ordered LiVSe1.5S0.5 (P3m1, trigonal) was studied in PBEsol+DMFT, where its largest long-lived d-shell local moment in the paramagnetic state equals 0.147 μB and its instantaneous d-shell moment (maximum over sites) equals 1.891 μB.

BaVMnP2 (F222) was studied in PBEsol+DMFT (remark: not the ground state), where its largest long-lived d-shell local moment in the paramagnetic state equals 2.087 μB and its instantaneous d-shell moment (maximum over sites) equals 2.678 μB.

Within PBEsol+DMFT, V3MnGa2C2 (P-3m1, trigonal) (P-3m1 order with 0% unlike pairs) is found to have a largest long-lived d-shell local moment in the paramagnetic state of 1.834 μB and an instantaneous d-shell moment (maximum over sites) of 2.540 μB.

Within PBEsol+DMFT, SrRu2O6 (P63/mcm, hexagonal) is found to have a largest long-lived d-shell local moment in the paramagnetic state of 0.891 μB, an instantaneous d-shell moment (maximum over sites) of 1.889 μB and a QP mass enhancement of 2.035.

Within PBEsol+DMFT, Ti6IrCo (I4/mmm, tetragonal) (+6.75% shear strain between [110] and [001]) is found to have a largest long-lived d-shell local moment in the paramagnetic state of 0.491 μB, an instantaneous d-shell moment (maximum over sites) of 1.673 μB and a QP mass enhancement of 1.339.

Within PBEsol+DMFT, FeCoB2 (P21/m, monoclinic) (P21/m order with 40% unlike pairs) is found to have a largest long-lived d-shell local moment in the paramagnetic state of 0.521 μB, an instantaneous d-shell moment (maximum over sites) of 1.739 μB and a QP mass enhancement of 1.766.

CrBi4Te7 (C2/m, monoclinic) (-1.6% biaxial strain in the (010) plane) was studied in PBEsol+DMFT, where its largest long-lived d-shell local moment in the paramagnetic state equals 3.995 μB and its instantaneous d-shell moment (maximum over sites) equals 4.118 μB.

VFePd4 (Cmmm, orthorhombic) (on the lattice of NbFePd4) was studied in PBEsol+DMFT, where its largest long-lived d-shell local moment in the paramagnetic state equals 2.418 μB and its instantaneous d-shell moment (maximum over sites) equals 2.691 μB.

Within PBEsol+DMFT, HfMnCoRh (F-43m, cubic) (-0.5% uniaxial strain along [001]) is found to have a largest long-lived d-shell local moment in the paramagnetic state of 3.847 μB and an instantaneous d-shell moment (maximum over sites) of 3.960 μB.

V2PdAuS4 (P312) (-0.5% uniaxial strain along [0001]) was studied in PBEsol+DMFT, where its largest long-lived d-shell local moment in the paramagnetic state equals 0.273 μB, its instantaneous d-shell moment (maximum over sites) equals 1.817 μB and its QP mass enhancement equals 1.274.

Within PBEsol+DMFT, Ti6C (P-31m, trigonal) (on the lattice of Sc6C) is found to have a largest long-lived d-shell local moment in the paramagnetic state of 0.266 μB, an instantaneous d-shell moment (maximum over sites) of 1.681 μB and a QP mass enhancement of 1.319.

tetragonal Ruddlesden–Popper Ca3Mn2O7 was studied in PBEsol+DMFT (remark: not the ground state), where its largest long-lived d-shell local moment in the paramagnetic state equals 2.882 μB and its instantaneous d-shell moment (maximum over sites) equals 3.093 μB.

Within PBEsol+DMFT, TiTlBr6 (R-3, rhombohedral) (on the lattice of TiInBr6) is found to have a largest long-lived d-shell local moment in the paramagnetic state of 0.000 μB, an instantaneous d-shell moment (maximum over sites) of 1.360 μB and a QP mass enhancement of 1.019.

Within PBEsol+DMFT, TiGeSe (P4/nmm, tetragonal) (-0.5% uniaxial strain along [100]) is found to have a largest long-lived d-shell local moment in the paramagnetic state of 0.063 μB, an instantaneous d-shell moment (maximum over sites) of 1.573 μB and a QP mass enhancement of 1.153.

full-Heusler Co2FeSi (+3% uniaxial strain along [111], other dimensions held) was studied in PBEsol+DMFT, where its largest long-lived d-shell local moment in the paramagnetic state equals 2.517 μB and its instantaneous d-shell moment (maximum over sites) equals 2.723 μB.

Within PBEsol+DMFT, WMo3S7Se (P3m1) is found to have a largest long-lived d-shell local moment in the paramagnetic state of 0.073 μB and an instantaneous d-shell moment (maximum over sites) of 1.735 μB.

Within PBEsol+DMFT, FeIn4 (Im-3m, cubic) is found to have a largest long-lived d-shell local moment in the paramagnetic state of 1.067 μB, an instantaneous d-shell moment (maximum over sites) of 1.965 μB and a QP mass enhancement of 1.872.

Ni5Co2SiGe3 (P3m1) (+5.4% shear strain between [1-100] and [11-20]) was studied in PBEsol+DMFT, where its largest long-lived d-shell local moment in the paramagnetic state equals 0.251 μB, its instantaneous d-shell moment (maximum over sites) equals 1.424 μB and its QP mass enhancement equals 1.404.

InCrO2 (C2/m, monoclinic) was studied in PBEsol+DMFT, where its largest long-lived d-shell local moment in the paramagnetic state equals 2.922 μB and its instantaneous d-shell moment (maximum over sites) equals 3.064 μB.

Within PBEsol+DMFT, Ni3N (P6322, hexagonal) is found to have a largest long-lived d-shell local moment in the paramagnetic state of 0.078 μB, an instantaneous d-shell moment (maximum over sites) of 1.071 μB and a QP mass enhancement of 1.519.

CaNiSnGe2 (I4mm) was studied in PBEsol+DMFT, where its largest long-lived d-shell local moment in the paramagnetic state equals 0.030 μB, its instantaneous d-shell moment (maximum over sites) equals 0.956 μB and its QP mass enhancement equals 1.063.

Within PBEsol+DMFT, Ti5Fe4Ir (P4/mmm, tetragonal) is found to have a largest long-lived d-shell local moment in the paramagnetic state of 0.400 μB, an instantaneous d-shell moment (maximum over sites) of 1.731 μB and a QP mass enhancement of 1.470.

Co2Pd3Fe4 (C2/m, monoclinic) was studied in PBEsol+DMFT, where its largest long-lived d-shell local moment in the paramagnetic state equals 2.442 μB and its instantaneous d-shell moment (maximum over sites) equals 2.717 μB.

Sn3CuNi2 (R-3c, rhombohedral) was studied in PBEsol+DMFT, where its largest long-lived d-shell local moment in the paramagnetic state equals 0.060 μB, its instantaneous d-shell moment (maximum over sites) equals 0.968 μB and its QP mass enhancement equals 1.171.